Computed values

Within r²SCAN, Ti₅Si (titanium silicide) (space group Cmmm, no. 65) is found to have an electrons per atom (filled shells, Ti 3d) of 3.0, a band centre from the Fermi level (filled shells, Ti 3d) of -1.32 eV, an electrons per atom (filled shells, Si 3p) of 3.3 and a band centre from the Fermi level (filled shells, Si 3p) of -3.27 eV. Zn₂InRuO₆ (zinc indium ruthenium oxide) (space group C2/c, no. 15) was studied in r²SCAN, where its electrons per atom (filled shells, Ru 4d) equals 5.5, its band centre from the valence band top (filled shells, Ru 4d) equals -4.13 eV, its electrons per atom (filled shells, O 2p) equals 5.0 and its band centre from the valence band top (filled shells, O 2p) equals -3.33 eV. Tl2U3O8(TeO3)2 (space group P-1) was studied in r²SCAN, where its electrons per atom (filled shells, Tl 6s) equals 1.9, its band centre from the valence band top (filled shells, Tl 6s) equals -2.35 eV, its electrons per atom (filled shells, Tl 6p) equals 0.4, its band centre from the valence band top (filled shells, Tl 6p) equals -2.69 eV, its electrons per atom (filled shells, U 6d) equals 1.7 and its band centre from the valence band top (filled shells, U 6d) equals -3.45 eV. SnPTe₃ (space group Pc, no. 7) was studied in r2SCAN+rVV10, where its electrons per atom (filled shells, Te 5s) equals 1.9, its band centre from the valence band top (filled shells, Te 5s) equals -10.77 eV, its electrons per atom (filled shells, Te 5p) equals 4.2 and its band centre from the valence band top (filled shells, Te 5p) equals -2.42 eV. Within r²SCAN, Cu₄Au intermetallic (space group I4/m, no. 87) is found to have an electrons per atom (filled shells, Cu 3d) of 9.8, a band centre from the Fermi level (filled shells, Cu 3d) of -2.81 eV, an electrons per atom (filled shells, Au 5d) of 9.7 and a band centre from the Fermi level (filled shells, Au 5d) of -5.21 eV. Within r2SCAN+rVV10, C₂H₁₆N₂Na₄O₁₆P₄Zn (space group P1̄, no. 2) is found to have an electrons per atom (filled shells, O 2p) of 5.1, a band centre from the valence band top (filled shells, O 2p) of -2.62 eV, an electrons per atom (filled shells, N 2p) of 3.8, a band centre from the valence band top (filled shells, N 2p) of -6.57 eV, an electrons per atom (filled shells, H 1s) of 0.4 and a band centre from the valence band top (filled shells, H 1s) of -6.42 eV. GdNb₂O₆ (gadolinium niobium oxide) (space group P1̄, no. 2) was studied in r²SCAN, where its electrons per atom (filled shells, Gd 5d) equals 1.1, its band centre from the valence band top (filled shells, Gd 5d) equals -6.08 eV, its electrons per atom (filled shells, Gd 4f) equals 7.1, its band centre from the valence band top (filled shells, Gd 4f) equals -5.67 eV, its electrons per atom (filled shells, Nb 4d) equals 2.7 and its band centre from the valence band top (filled shells, Nb 4d) equals -6.37 eV. Within r2SCAN+U+rVV10, (NH₄)₂Co(H₂P₂O₇)₂·2H₂O (space group P1̄, no. 2) is found to have an electrons per atom (filled shells, N 2p) of 4.2, a band centre from the valence band top (filled shells, N 2p) of -7.70 eV, an electrons per atom (filled shells, H 1s) of 0.4, a band centre from the valence band top (filled shells, H 1s) of -7.97 eV, an electrons per atom (filled shells, Co 3d) of 7.2 and a band centre from the valence band top (filled shells, Co 3d) of -1.92 eV.